Calculated properties

## amorphous Ge33Se34Te33
r²SCAN+rVV10 results
remark: a learned potential made the glass
ρ: 4.805 g/cm³
Young's modulus E: 19.6 GPa
average CN: 2.68
average distance between bonded atoms: 2.519 Å
energy of formation from the elements: -0.0702 eV per atom

## amorphous Zn72Ga20Al8 oxide
r²SCAN+rVV10 results
remark: a learned potential made the glass
ρ: 5.254 g/cm³
Young's modulus E: 95.8 GPa
average cation coordination: 4.26
average distance between bonded atoms: 1.950 Å
energy of formation from the elements: -1.80 eV per atom

## HfZrYTiOx glass (Hf:Zr:Y:Ti = 34:33:22:11)
r²SCAN+rVV10 results
remark: a learned potential made the glass
ρ: 6.577 g/cm³
Young's modulus E: 134 GPa
average cation coordination: 6.38
average distance between bonded atoms: 2.147 Å
energy of formation from the elements: -3.70 eV per atom

## Fe–Si–P glass (57 at.% Fe, 19 at.% Si and 24 at.% P)
r²SCAN results
remark: a learned potential made the glass
ρ: 6.251 g/cm³
average CN: 10.6
average distance between bonded atoms: 2.499 Å
energy of formation from the elements: -0.116 eV per atom

## Zr–B–P glass (57 at.% Zr, 33 at.% B and 10 at.% P)
r²SCAN results
remark: a learned potential made the glass
ρ: 5.905 g/cm³
average CN: 10.8
average distance between bonded atoms: 2.827 Å
energy of formation from the elements: -0.554 eV per atom

## AlHfTiOx glass (Al:Hf:Ti = 48:37:15)
r²SCAN+rVV10 results
remark: a learned potential made the glass
ρ: 6.134 g/cm³
Young's modulus E: 161 GPa
average cation coordination: 5.55
average distance between bonded atoms: 1.968 Å
energy of formation from the elements: -3.43 eV per atom

## SiAlCaOx glass (Si:Al:Ca = 58:33:9)
r²SCAN+rVV10 results
remark: a learned potential made the glass
ρ: 2.531 g/cm³
Young's modulus E: 78.9 GPa
average cation coordination: 4.24
average distance between bonded atoms: 1.771 Å
energy of formation from the elements: -3.06 eV per atom

## SiNaMgOx glass (Si:Na:Mg = 65:30:5)
r²SCAN+rVV10 results
remark: a learned potential made the glass
ρ: 2.342 g/cm³
Young's modulus E: 56.2 GPa
average cation coordination: 4.41
average distance between bonded atoms: 1.933 Å
energy of formation from the elements: -2.82 eV per atom

## ZnHfInOx glass (Zn:Hf:In = 66:25:9)
r²SCAN+rVV10 results
remark: a learned potential made the glass
ρ: 7.020 g/cm³
Young's modulus E: 106 GPa
average cation coordination: 4.84
average distance between bonded atoms: 2.042 Å
energy of formation from the elements: -2.26 eV per atom

## Si-B-La-O-N glass (cation ratio Si:B:La = 55:32:13, N/(N+O) = 0.28)
r²SCAN+rVV10 results
remark: a learned potential made the glass
ρ: 3.011 g/cm³
Young's modulus E: 80.6 GPa
average cation coordination: 4.01
average distance between bonded atoms: 1.799 Å
energy of formation from the elements: -2.37 eV per atom

## Ge–Sb–Se glass (10 at.% Ge, 24 at.% Sb and 66 at.% Se)
r²SCAN+rVV10 results
remark: a learned potential made the glass
ρ: 4.830 g/cm³
Young's modulus E: 18.3 GPa
average CN: 2.54
average distance between bonded atoms: 2.540 Å
energy of formation from the elements: -0.171 eV per atom

## TiLaAlNbOx glass (Ti:La:Al:Nb = 47:20:18:15)
r²SCAN+rVV10 results
remark: a learned potential made the glass
ρ: 4.484 g/cm³
Young's modulus E: 102 GPa
average cation coordination: 5.87
average distance between bonded atoms: 2.082 Å
energy of formation from the elements: -3.34 eV per atom

## Mo–Al–N glass (78 at.% Mo, 17 at.% Al and 5 at.% N)
r²SCAN results
remark: a learned potential made the glass
ρ: 8.654 g/cm³
average CN: 12.4
average distance between bonded atoms: 2.831 Å
energy of formation from the elements: 0.123 eV per atom

## Ge–Te–Se glass (32 at.% Ge, 29 at.% Te and 39 at.% Se)
r²SCAN+rVV10 results
remark: a learned potential made the glass
ρ: 4.715 g/cm³
Young's modulus E: 18.3 GPa
average CN: 2.63
average distance between bonded atoms: 2.495 Å
energy of formation from the elements: -0.0906 eV per atom

## LaAlZrHfOx glass (La:Al:Zr:Hf = 70:15:10:5)
r²SCAN+rVV10 results
remark: a learned potential made the glass
ρ: 6.016 g/cm³
Young's modulus E: 88.8 GPa
average cation coordination: 6.20
average distance between bonded atoms: 2.350 Å
energy of formation from the elements: -3.65 eV per atom

## glassy Fe–Hf–B (69 at.% Fe, 5 at.% Hf and 26 at.% B)
r²SCAN results
remark: a learned potential made the glass
ρ: 7.932 g/cm³
average CN: 12.1
average distance between bonded atoms: 2.465 Å
energy of formation from the elements: -0.0424 eV per atom